Simulation summary

(101)-oriented alpha-cristobalite SiO2 with 4.9 Q3 Si-OH surface sites per nm², band of the bend of OH bonded to Hf and Si (the lower in wavenumber of 2 such; one mode per cell) at the reacting site before the step Hf-O-H* + InMe3 → Hf-O-InMe2* + CH4 (earlier: HfCl4 binds at O-H and loses Cl as HCl, then H2O replaces the grafted group's Cl with OH, releasing HCl (three times)), 1.6 nm² cell by rev-vdW-DF2 (remark: such values missed their lab check in r2SCAN+rVV10; less sure, as it couples to atoms that were held) -> vibrational frequency in the harmonic approximation 499 cm^-1
amorphous InGaZnO4 with 6.9 OH per nm², band of the O-H stretch of hydrogen-bonded OH bonded to Ga (one mode per cell) at the reacting site before the step O-ZrCl3* + H2O → O-ZrCl2(OH)* + HCl (earlier: ZrCl4 binds at O-H and loses Cl as HCl), 1.2 nm² cell by r²SCAN+rVV10 (remark: such values missed their lab check in r2SCAN+rVV10; one small patch, and a learned potential made the glass; other bonds also changed, which the equation doesn't show) -> vibrational frequency in the harmonic approximation 3652 cm^-1, harmonic band position after H → D exchange 2659 cm^-1
hydroxylated monoclinic HfO2(-111), with 2.3 terminal OH and 2.3 bridging OH per nm², loss peak (mostly the O-H stretch of OH bonded to two Hf) in the infrared difference spectrum (after less before, reacting groups only, field normal to the surface, 20 cm-1 line width) of the step O-H* + O-Hf(OH)3* → (O)2Hf(OH)2* + H2O (earlier: HfCl4 binds at O-H and loses Cl as HCl, then H2O replaces the grafted group's Cl with OH, releasing HCl (three times)), 1.3 nm² cell by r²SCAN+rVV10 (remark: such values missed their lab check in r2SCAN+rVV10; the product may have lower forms) -> vibrational frequency in the harmonic approximation 3777 cm^-1
H-terminated Si(100)-(2×1) (one H per dimer atom), band of the C-C stretch of CH bonded to two C (mixed with the bend of CH bonded to two C; the 3rd highest in wavenumber of 4 such; one mode per cell) at the reacting site after the step Si-H* + SiPh(OMe)3 → Si-SiPh(OMe)2* + MeOH, 1.2 nm² cell by GGA-PBEsol (remark: the product may have lower forms) -> vibrational frequency in the harmonic approximation 1283 cm^-1
adsorbate-free Mo(110), band of the wag of NH2 bonded to two Mo (one mode per cell) at the reacting site before the step NH2* → NH* + H* (earlier: NH2 is adsorbed alone), 1.1 nm² cell by r²SCAN+rVV10 (remark: such values missed their lab check in r2SCAN+rVV10) -> vibrational frequency in the harmonic approximation 694 cm^-1, harmonic band position after H → D exchange 534 cm^-1
wurtzite GaN, nitrogen vacancy complexed with boron on the gallium site, charge +3, Cs symmetry, local vibrational mode: the highest of 9 by RPBE at r²SCAN's lattice -> vibrational frequency in the harmonic approximation 975 cm^-1
AlN(10-10) slab with a single H adsorbed on every top-layer N and a single OH on every top-layer Al, band of the bend of OH bonded to Al (mixed with the Al-O stretch of OH bonded to Al; 3 modes per cell) at the reacting site before the step O-H* + Hf(NMe2)4 → O-Hf(NMe2)3* + HNMe2, 0.9 nm² cell by GGA-PBEsol -> intensity-weighted average harmonic wavenumber 834 cm^-1
zinc-blende CdTe [F-43m], vacancy of Te next to interstitial H, charge -1, C2v symmetry, local vibrational mode: the 2nd highest of 3, a bend or wag of H across its bonds to Cd and Cd by RPBE at r²SCAN's lattice (remark: the cell may be too small) -> ω_harm (64-site cell, 1 k-point) 523 cm^-1
bare Ir(111), gain peak (mostly the Ge-H stretch of GeH3 bonded to Ir) in the infrared difference spectrum (after less before, reacting groups only, field normal to the surface, 20 cm-1 line width) of the step GeH4 → GeH3* + H*, 1.0 nm² cell by r²SCAN+rVV10 (remark: such values missed their lab check in r2SCAN+rVV10; the product may have lower forms) -> vibrational frequency in the harmonic approximation 2090 cm^-1
bare Ru(0001), band of the rock of CH2 bonded to C and three Ru (2 modes per cell) at the reacting site after the step ZnEt* → Zn* + Et* (earlier: ZnEt2 dissociates at its bond to Et), 1.0 nm² cell by rev-vdW-DF2 (remark: such values missed their lab check in r2SCAN+rVV10; the product may have lower forms) -> intensity-weighted average harmonic wavenumber 594 cm^-1
amorphous Si3N4 with 4.3 NH2/nm² and 4.3 NH/nm², band of the symmetric C-H stretch of CH3 bonded to N (the higher in wavenumber of 2 such; one mode per cell) at the reacting site after the step N-H* + Hf(NMe2)4 → N-Hf(NMe2)3* + HNMe2, 1.2 nm² cell by rev-vdW-DF2 (remark: such values missed their lab check in r2SCAN+rVV10; one small patch, and a learned potential made the glass; the product may have lower forms) -> vibrational frequency in the harmonic approximation 2897 cm^-1
Ge(001)-2×1 with all other surface sites capped by H, gain peak (mostly the symmetric Ge-H stretch of GeH3 bonded to Ge) in the infrared difference spectrum (after less before, reacting groups only, field normal to the surface, 20 cm-1 line width) of the step Ge2H6(g) → GeH3* + GeH3* (at the two atoms of one dimer (bare Ge and bare Ge)), 2.6 nm² cell by r²SCAN+rVV10 (remark: the product may have lower forms) -> vibrational frequency in the harmonic approximation 2118 cm^-1